Computed values

| Formula | System | Functional | Remark | net growth per cycle (GPC) of Rh at 100 °C [atoms/nm²] |
|---|---|---|---|---|
| thermal ALD of Rh on Rh(211) from Rh(C2H4)2Cp, then N2H4 | doses: 10 Pa for 2 s then 100 Pa for 10 s, with 5 s purges | a mean-field microkinetic model on RPBE//rev-vdW-DF2 (worse than guessing on published processes) | this model missed its lab check; every site acts as a step edge in the model; the precursor already loosens a ligand as it lands; the model has no sink for the precursor's carbon, so any that stays limits growth; no growth of Rh, with solid C favoured; that may be false, as this functional puts deposition too far uphill | 0.00 |